{"compound": "Zn3Mg5", "space_group": "I4/mcm", "method": "r²SCAN", "permittivity at 633 nm (ε1)": -31, "permittivity at 633 nm (ε2)": 15}
{"compound": "Cu3Pd7", "space_group": "C2/m", "method": "r²SCAN", "permittivity at 633 nm (ε1)": -13, "permittivity at 633 nm (ε2)": 18}
{"compound": "Sr2NiIn2", "space_group": "C2/m", "method": "r²SCAN", "permittivity at 633 nm (ε1)": -6.4, "permittivity at 633 nm (ε2)": 13}
{"compound": "Bi3Rh", "space_group": "Im-3", "method": "r²SCAN+rVV10", "permittivity at 633 nm (ε1)": -2.4, "permittivity at 633 nm (ε2)": 33}
{"compound": "LaSn4", "space_group": "Imma", "method": "r²SCAN", "permittivity at 633 nm (ε1)": -17, "permittivity at 633 nm (ε2)": 23}
{"compound": "Co3VHf2", "space_group": "R-3m", "method": "r²SCAN", "permittivity at 633 nm (ε1)": 6.4, "permittivity at 633 nm (ε2)": 29}
{"compound": "IrNi3La3", "space_group": "Cmcm", "method": "r²SCAN", "permittivity at 633 nm (ε1)": 2.0, "permittivity at 633 nm (ε2)": 26}
{"compound": "Pd3Rh2La", "space_group": "Cmmm", "method": "r²SCAN", "permittivity at 633 nm (ε1)": -8.3, "permittivity at 633 nm (ε2)": 25}
{"compound": "Pt5Fe", "space_group": "P-62m", "method": "r²SCAN", "permittivity at 633 nm (ε1)": -14, "permittivity at 633 nm (ε2)": 25}
{"compound": "AuSrSi", "space_group": "P213", "method": "r²SCAN", "permittivity at 633 nm (ε1)": 0.60, "permittivity at 633 nm (ε2)": 13}
{"compound": "Ca2Pd5Ge2", "space_group": "P4/mmm", "method": "r²SCAN", "permittivity at 633 nm (ε1)": -8.4, "permittivity at 633 nm (ε2)": 18}
{"compound": "GaNi7As2Te2", "space_group": "I4/mmm", "method": "r²SCAN", "permittivity at 633 nm (ε1)": -10, "permittivity at 633 nm (ε2)": 18}
{"compound": "Cu2RhFe", "space_group": "I-4m2", "method": "r²SCAN", "permittivity at 633 nm (ε1)": -3.4, "permittivity at 633 nm (ε2)": 26}
{"compound": "CoP", "space_group": "Pnma", "method": "r²SCAN", "permittivity at 633 nm (ε1)": 9.3, "permittivity at 633 nm (ε2)": 22}
{"compound": "MgZn4Bi", "space_group": "F-43m", "method": "r²SCAN", "permittivity at 633 nm (ε1)": -36, "permittivity at 633 nm (ε2)": 26}
{"compound": "Hf6Si2B", "space_group": "P-62m", "method": "r²SCAN", "permittivity at 633 nm (ε1)": 5.6, "permittivity at 633 nm (ε2)": 29}